DFT results

compound; system; functional; remark; binding energy Eb of the bromine 3d5/2 level with respect to the vacuum level of the surface without adsorbates (calibrated to one measured line) [eV]
bare, unpassivated (0001) surface of the α polymorph of Al2O3; Br atom (bonded to Br) of intact adsorbed Br2, at a coverage of 0.73/nm²; PBEsol ΔSCF on r²SCAN+rVV10 geometries; "its lab check passed, but had no case like this; less sure, as electrons probably drifted into a level that the hole pulls down; a charge-transfer final state, so the main line may lie higher"; 74.60